First-principles data

amorphous SiO2 with 4.1 OH per nm², reaction O-H* + HfCpCl3 → O-HfCl3* + CpH (HfCpCl3 = trichloro(cyclopentadienyl)hafnium) at a full inhibitor layer of (dimethylamino)trimethylsilane (bound by SiMe3(NMe2) + H* → SiC3H9* + C2H7N; 2.8 per nm²), 1.45 nm² cell, gas at 10 Pa
functional: transition-state theory on optB88-vdW//r2SCAN+rVV10
remark: not checked against measurements; a higher saddle may lie on the way; one patch of a glass that a learned potential made; the slab has a lower form; with estimated vibrations
log10 of the net rate per site in s⁻¹ at 150 °C, ignoring competing reactions: -27.5
log10 of the net rate per site in s⁻¹ at 250 °C, ignoring competing reactions: -22.7
log10 of the net rate per site in s⁻¹ at 350 °C, ignoring competing reactions: -19.4

amorphous InGaZnO4, Ga atom (bonded to 5 O; to 6 O without the defect; 3.74 Å from the defect) at interstitial H (charge -1; as H on metal; nearest metals Zn at 1.7 Å, Zn at 1.8 Å, In at 2.2 Å, Zn at 2.5 Å and In at 3.2 Å)
functional: r²SCAN
remark: not checked against measurements; a learned potential made the glass; usually not the lowest form at this charge; without the cell's charged background, about 0.2 eV higher per unit of positive charge; with the core hole its sign may differ
initial-state contribution to the Ga 1s binding energy shift from the average over Ga atoms in the defect-free film: -0.03 eV
initial-state ΔBE(Ga 1s) vs. the same atom without the defect: -0.06 eV

reaction Ru(chd)(CO)2* → Ru(CO)2* + chd* on Ru(10-15), chd: 1,3-cyclohexadiene
functional: optB88-vdW//rev-vdW-DF2
remark: this method puts whole depositions too far uphill
reaction energy at infinite separation of the adsorbed species: -0.24 eV

extra Al atom adsorbed on the terminating Al/Hf layer of CrB-type HfAl(001), ideal cut
functional: r²SCAN
remark: not checked against measurements; uses lower magnetic states in which it wasn't relaxed; this ideal face wouldn't be stable in equilibrium
300 °C effective formation energy referred to the bulk crystal at stoichiometry: -0.24 eV

baddeleyite-type HfO<sub>2</sub>, chromium-on-hafnium substitution (Cr<sub>Hf</sub>), charge -1, spin 3/2, about C1 symmetry, nucleus: Hf with 7 O at 2.04 to 2.27 Å, 3.29 Å from the atom with the most spin
functional: HSE06
spin-up minus spin-down electron count in the atom's Voronoi cell: 0.004 electrons
d-orbital spin population in the atom's PAW sphere: 0.003 electrons